{"compound": "Rb2NaTlI4", "space_group": "P2/m", "method": "DFT (r2SCAN)", "lowest optical-branch frequency at the BZ center (negative for an imaginary mode) [cm^-1]": 24.48}
{"compound": "HfTiZn2", "space_group": "Fm-3m", "method": "vdW-DF3-opt1", "lowest optical-branch frequency at the BZ center (negative for an imaginary mode) [cm^-1]": 171.2}
{"compound": "SnSi3", "space_group": "P3m1", "method": "SevenNet-l3i5 (machine-learned potential)", "lowest optical-branch frequency at the BZ center (negative for an imaginary mode) [cm^-1]": 39.29}
{"compound": "La4NAsSb2", "space_group": "P2/m", "method": "DFT (r2SCAN)", "lowest optical-branch frequency at the BZ center (negative for an imaginary mode) [cm^-1]": -164.3}
{"compound": "Ta4ZrNbW2Co4", "space_group": "Amm2", "method": "DFT (PBEsol)", "lowest optical-branch frequency at the BZ center (negative for an imaginary mode) [cm^-1]": 86.92}
{"compound": "NaHgSbTe4", "space_group": "I-4", "method": "hybrid DFT (HSE06)", "lowest optical-branch frequency at the BZ center (negative for an imaginary mode) [cm^-1]": 20.10}
{"compound": "CdTiTeO6", "space_group": "P312", "method": "SevenNet-0 (machine-learned potential)", "lowest optical-branch frequency at the BZ center (negative for an imaginary mode) [cm^-1]": 83.86}
{"compound": "YAgSn", "space_group": "F-43m", "method": "hybrid DFT (HSE06)", "lowest optical-branch frequency at the BZ center (negative for an imaginary mode) [cm^-1]": 139.7}
{"compound": "InAlP2", "space_group": "P-4m2", "method": "DFT (r2SCAN)", "lowest optical-branch frequency at the BZ center (negative for an imaginary mode) [cm^-1]": 108.3, "average lattice thermal conductivity at 300 K [W m⁻¹ K⁻¹]": 38.64, "lattice thermal conductivity perpendicular to the c axis at 300 K [W m⁻¹ K⁻¹]": 42.91, "lattice thermal conductivity parallel to c (300 K) [W m⁻¹ K⁻¹]": 30.11, "average κ_L at 300 K (isotopically pure) [W m⁻¹ K⁻¹]": 38.75}
{"compound": "BaCaSnO4", "space_group": "Cmcm", "system": "on the lattice of BaSrSnO4", "method": "hybrid DFT (HSE06)", "lowest optical-branch frequency at the BZ center (negative for an imaginary mode) [cm^-1]": -156.2}
{"compound": "Sc4InAl", "space_group": "P-6m2", "system": "under +4.5% shear between [0001] and [1-100]", "method": "DFT (PBEsol)", "lowest optical-branch frequency at the BZ center (negative for an imaginary mode) [cm^-1]": 76.67}
{"compound": "CaSc2Rh3", "space_group": "P4/mmm", "system": "cell parameters taken from CaSc2Pt3", "method": "DFT (r2SCAN)", "lowest optical-branch frequency at the BZ center (negative for an imaginary mode) [cm^-1]": 69.56}
{"compound": "Al2B3N5", "space_group": "Imm2", "system": "ε_biax = -2% in the (001) plane", "method": "DFT (r2SCAN)", "lowest optical-branch frequency at the BZ center (negative for an imaginary mode) [cm^-1]": 246.9, "average lattice thermal conductivity at 300 K [W m⁻¹ K⁻¹]": 125.4, "average κ_L at 300 K (isotopically pure) [W m⁻¹ K⁻¹]": 130.8}
{"compound": "K2H2Se", "space_group": "C2/c", "system": "cell parameters taken from K2H2Te", "method": "DFT (PBEsol)", "lowest optical-branch frequency at the BZ center (negative for an imaginary mode) [cm^-1]": -132.5}
{"compound": "MgZnPbSnS4", "space_group": "P2/m", "system": "+2.4% uniaxial strain parallel to [010]", "method": "DFT (PBEsol)", "lowest optical-branch frequency at the BZ center (negative for an imaginary mode) [cm^-1]": 31.58}
{"compound": "La3O2S", "space_group": "P-3m1", "method": "hybrid DFT (HSE06)", "lowest optical-branch frequency at the BZ center (negative for an imaginary mode) [cm^-1]": 93.05}
{"compound": "LaAgOS", "space_group": "Cmme", "method": "DFT (r2SCAN)", "lowest optical-branch frequency at the BZ center (negative for an imaginary mode) [cm^-1]": 22.16}
{"compound": "chromium(IV) oxide (CrO2)", "space_group": "Fm-3m", "system": "cell parameters taken from WO2", "method": "WC", "lowest optical-branch frequency at the BZ center (negative for an imaginary mode) [cm^-1]": 244.1}
{"compound": "Sc3VO4Br4", "space_group": "Fmm2", "system": "at p = 3 GPa", "method": "r²SCAN+D3(BJ)", "lowest optical-branch frequency at the BZ center (negative for an imaginary mode) [cm^-1]": 56.54}
{"compound": "Nb2Cu3", "space_group": "Immm", "method": "DFT (r2SCAN)", "lowest optical-branch frequency at the BZ center (negative for an imaginary mode) [cm^-1]": 62.97}
{"compound": "Zr2Sn3S7Se3", "space_group": "P3m1", "method": "rVV10", "lowest optical-branch frequency at the BZ center (negative for an imaginary mode) [cm^-1]": 15.22}
{"compound": "In2Ga5P4As3", "space_group": "Cm", "method": "PET-OMAD-S (machine-learned potential)", "lowest optical-branch frequency at the BZ center (negative for an imaginary mode) [cm^-1]": 49.24}
{"compound": "LaAgMgAl4", "space_group": "P4/mmm", "system": "on the lattice of LaAgMgIn4", "method": "DFT (PBEsol)", "lowest optical-branch frequency at the BZ center (negative for an imaginary mode) [cm^-1]": 62.82}
{"compound": "zirconium trisulphide (ZrS3)", "space_group": "P2_1/m", "method": "GFN1-xTB (tight binding)", "remark": "doubtful: it relaxed to a cell whose proportions differ from the given one's by over 8%", "lowest optical-branch frequency at the BZ center (negative for an imaginary mode) [cm^-1]": 78.48}
{"compound": "Sr2Zn4AlGaGe2", "space_group": "Amm2", "method": "DFT (PBEsol)", "lowest optical-branch frequency at the BZ center (negative for an imaginary mode) [cm^-1]": 62.61}
{"compound": "BaCa2Al", "space_group": "P4/mmm", "method": "MACE-MPA-0 (machine-learned potential)", "lowest optical-branch frequency at the BZ center (negative for an imaginary mode) [cm^-1]": 56.64}
{"compound": "Ba2Fe2OS2F2", "space_group": "I4/mmm", "method": "DFT (r2SCAN)", "lowest optical-branch frequency at the BZ center (negative for an imaginary mode) [cm^-1]": 72.23}
{"compound": "PtZn3", "space_group": "Pmm2", "method": "PET-OMAD-S (machine-learned potential)", "lowest optical-branch frequency at the BZ center (negative for an imaginary mode) [cm^-1]": 97.32}
{"compound": "Zn2Ge2P3Sb", "space_group": "C2", "system": "cell parameters taken from Zn2Ge2P3As", "method": "DFT (PBEsol)", "lowest optical-branch frequency at the BZ center (negative for an imaginary mode) [cm^-1]": 64.73}
{"compound": "Zr2C", "space_group": "P-3m1", "system": "on the lattice of Nb2C", "method": "DFT (PBEsol)", "lowest optical-branch frequency at the BZ center (negative for an imaginary mode) [cm^-1]": 208.9}
{"compound": "Sn4PbTe5", "space_group": "I4", "method": "DFT (r2SCAN)", "lowest optical-branch frequency at the BZ center (negative for an imaginary mode) [cm^-1]": -44.67}
{"compound": "strontium hafnium oxide (SrHfO3)", "space_group": "R-3", "system": "ε_biax = +1% in the (0001) plane", "method": "DFT (r2SCAN)", "lowest optical-branch frequency at the BZ center (negative for an imaginary mode) [cm^-1]": 114.8, "direction-averaged optical dielectric constant": 3.634, "polarization-averaged long-wavelength refractive index": 1.906, "birefringence (n_e − n_o)": -0.100}